Calculated properties

Q: What does r2SCAN with spin–orbit coupling + Boltzmann transport with a constant mean free path give for molybdenum(IV) telluride (space group P2<sub>1</sub>/m) (relaxed using the r2SCAN functional, b the shortest axis and c the longest) (remark: not checked against measurements; without dispersion, so weakly bound layers or chains may lie too far apart; its Fermi surface is small, so slight doping could change this greatly)?
A: The transverse orbital magnetoresistance Δρ/ρ at Bλ = 100 T nm (averaged over three axes) is 4.3 %, the transverse orbital magnetoresistance Δρ/ρ at Bλ = 1000 T nm (averaged over three axes) is 160 %, the longitudinal orbital MR ratio [ρ(B) − ρ(0)]/ρ(0) at Bℓ = 100 T nm, three-axis mean is 1.4 % and the longitudinal orbital MR ratio [ρ(B) − ρ(0)]/ρ(0) at Bℓ = 1000 T nm, three-axis mean is 20 %.

Task: estimate the r2SCAN + Boltzmann transport with a constant mean free path result for Ca<sub>3</sub>Au<sub>4</sub> (space group R-3) (r2SCAN-relaxed structure) (remark: not checked against measurements).
Answer: transverse orbital magnetoresistance Δρ/ρ at Bλ = 100 T nm (averaged over three axes) 4.2 %, transverse orbital magnetoresistance Δρ/ρ at Bλ = 1000 T nm (averaged over three axes) 91 %, longitudinal orbital MR ratio [ρ(B) − ρ(0)]/ρ(0) at Bℓ = 100 T nm, three-axis mean 2.2 % and longitudinal orbital MR ratio [ρ(B) − ρ(0)]/ρ(0) at Bℓ = 1000 T nm, three-axis mean 37 %

Q: What does r2SCAN + Boltzmann transport with a constant mean free path give for Chevrel-phase SnMo<sub>6</sub>Se<sub>8</sub> (r2SCAN-relaxed structure) (remark: not checked against measurements)?
A: The transverse orbital magnetoresistance Δρ/ρ at Bλ = 100 T nm (averaged over three axes) is 2.4 %, the transverse orbital magnetoresistance Δρ/ρ at Bλ = 1000 T nm (averaged over three axes) is 73 %, the longitudinal orbital MR ratio [ρ(B) − ρ(0)]/ρ(0) at Bℓ = 100 T nm, three-axis mean is 1.1 % and the longitudinal orbital MR ratio [ρ(B) − ρ(0)]/ρ(0) at Bℓ = 1000 T nm, three-axis mean is 19 %.

Task: estimate the LAK + Boltzmann transport with a constant mean free path result for Heusler LaAg<sub>2</sub>In (r2SCAN-relaxed structure) (remark: not checked against measurements; the lattice has imaginary phonons at 295 K in one or more functionals).
Answer: transverse orbital magnetoresistance Δρ/ρ at Bλ = 100 T nm (averaged over three axes) 2.0 %, transverse orbital magnetoresistance Δρ/ρ at Bλ = 1000 T nm (averaged over three axes) 70 %, longitudinal orbital MR ratio [ρ(B) − ρ(0)]/ρ(0) at Bℓ = 100 T nm, three-axis mean 0.89 % and longitudinal orbital MR ratio [ρ(B) − ρ(0)]/ρ(0) at Bℓ = 1000 T nm, three-axis mean 16 %

Task: estimate the r2SCAN + Boltzmann transport with a constant mean free path result for YNi<sub>2</sub>Ge<sub>2</sub> (space group I4/mmm) (r2SCAN-relaxed structure) (remark: not checked against measurements).
Answer: transverse orbital magnetoresistance Δρ/ρ at Bλ = 100 T nm (averaged over three axes) 0.92 %, transverse orbital magnetoresistance Δρ/ρ at Bλ = 1000 T nm (averaged over three axes) 20 %, longitudinal orbital MR ratio [ρ(B) − ρ(0)]/ρ(0) at Bℓ = 100 T nm, three-axis mean 0.44 % and longitudinal orbital MR ratio [ρ(B) − ρ(0)]/ρ(0) at Bℓ = 1000 T nm, three-axis mean 9.1 %

Task: estimate the LAK + Boltzmann transport with a constant mean free path result for Ba (space group Cmcm) (r2SCAN structure, axes a < c < b) (remark: not checked against measurements; the structure isn't fully relaxed; the lattice has imaginary phonons at 295 K in one or more functionals).
Answer: transverse orbital magnetoresistance Δρ/ρ at Bλ = 100 T nm (averaged over three axes) 2.3 %, transverse orbital magnetoresistance Δρ/ρ at Bλ = 1000 T nm (averaged over three axes) 74 %, longitudinal orbital MR ratio [ρ(B) − ρ(0)]/ρ(0) at Bℓ = 100 T nm, three-axis mean 0.53 % and longitudinal orbital MR ratio [ρ(B) − ρ(0)]/ρ(0) at Bℓ = 1000 T nm, three-axis mean 10 %

Q: What does PBEsol + Boltzmann transport with a constant mean free path give for IrIn<sub>3</sub> (space group P4<sub>2</sub>/mnm) (r2SCAN-relaxed structure) (remark: not checked against measurements)?
A: The transverse orbital magnetoresistance Δρ/ρ at Bλ = 100 T nm (averaged over three axes) is 2.9 %, the transverse orbital magnetoresistance Δρ/ρ at Bλ = 1000 T nm (averaged over three axes) is 100 %, the longitudinal orbital MR ratio [ρ(B) − ρ(0)]/ρ(0) at Bℓ = 100 T nm, three-axis mean is 2.0 % and the longitudinal orbital MR ratio [ρ(B) − ρ(0)]/ρ(0) at Bℓ = 1000 T nm, three-axis mean is 42 %.

Task: estimate the PBEsol + Boltzmann transport with a constant mean free path result for ThCr2Si2-type SrRh<sub>2</sub>As<sub>2</sub> (r2SCAN-relaxed structure) (remark: not checked against measurements).
Answer: transverse orbital magnetoresistance Δρ/ρ at Bλ = 100 T nm (averaged over three axes) 0.91 %, transverse orbital magnetoresistance Δρ/ρ at Bλ = 1000 T nm (averaged over three axes) 32 %, longitudinal orbital MR ratio [ρ(B) − ρ(0)]/ρ(0) at Bℓ = 100 T nm, three-axis mean 0.30 % and longitudinal orbital MR ratio [ρ(B) − ρ(0)]/ρ(0) at Bℓ = 1000 T nm, three-axis mean 10 %

Q: What does HSE06 + Boltzmann transport with a constant mean free path give for MgZn2-type YRe<sub>2</sub> (r2SCAN-relaxed structure) (remark: not checked against measurements)?
A: The transverse orbital magnetoresistance Δρ/ρ at Bλ = 100 T nm (averaged over three axes) is 1.9 %, the transverse orbital magnetoresistance Δρ/ρ at Bλ = 1000 T nm (averaged over three axes) is 46 %, the longitudinal orbital MR ratio [ρ(B) − ρ(0)]/ρ(0) at Bℓ = 100 T nm, three-axis mean is 0.77 % and the longitudinal orbital MR ratio [ρ(B) − ρ(0)]/ρ(0) at Bℓ = 1000 T nm, three-axis mean is 10 %.

Q: What does r2SCAN + Boltzmann transport with a constant mean free path give for YNiAl2 (space group Cmcm) (r2SCAN structure, axes a < c < b) (remark: not checked against measurements)?
A: The transverse orbital magnetoresistance Δρ/ρ at Bλ = 100 T nm (averaged over three axes) is 0.83 %, the transverse orbital magnetoresistance Δρ/ρ at Bλ = 1000 T nm (averaged over three axes) is 22 %, the longitudinal orbital MR ratio [ρ(B) − ρ(0)]/ρ(0) at Bℓ = 100 T nm, three-axis mean is 0.26 % and the longitudinal orbital MR ratio [ρ(B) − ρ(0)]/ρ(0) at Bℓ = 1000 T nm, three-axis mean is 6.9 %.

Q: What does LAK + Boltzmann transport with a constant mean free path give for LaPtGe (space group I4<sub>1</sub>md) (r2SCAN-relaxed structure) (remark: not checked against measurements)?
A: The transverse orbital magnetoresistance Δρ/ρ at Bλ = 100 T nm (averaged over three axes) is 1.4 %, the transverse orbital magnetoresistance Δρ/ρ at Bλ = 1000 T nm (averaged over three axes) is 41 %, the longitudinal orbital MR ratio [ρ(B) − ρ(0)]/ρ(0) at Bℓ = 100 T nm, three-axis mean is 0.35 % and the longitudinal orbital MR ratio [ρ(B) − ρ(0)]/ρ(0) at Bℓ = 1000 T nm, three-axis mean is 9.4 %.

Q: What does LAK + Boltzmann transport with a constant mean free path give for CsCl-type CaHg (space group Pm-3m) (r2SCAN structure) (remark: not checked against measurements)?
A: The transverse orbital magnetoresistance Δρ/ρ at Bλ = 100 T nm (averaged over three axes) is 1.5 %, the transverse orbital magnetoresistance Δρ/ρ at Bλ = 1000 T nm (averaged over three axes) is 29 %, the longitudinal orbital MR ratio [ρ(B) − ρ(0)]/ρ(0) at Bℓ = 100 T nm, three-axis mean is 0.28 % and the longitudinal orbital MR ratio [ρ(B) − ρ(0)]/ρ(0) at Bℓ = 1000 T nm, three-axis mean is 4.4 %.